DFT results

ruthenium silicide (RuSi) in No. 221, Cu diffusion via vacancies, Ru-site species + V_Ru pair, chemical-potential range cut off by elemental precipitation or spontaneous vacancies, stability against other compounds not imposed by PBEsol on r²SCAN geometries (remark: the same calculation in r2SCAN missed its lab check; an upper bound; diffusion in real samples may be far faster) => activation energy of diffusion with equilibrium vacancies (Ru-rich) 5.02 eV, activation energy of diffusion with equilibrium vacancies (Si-rich) 4.10 eV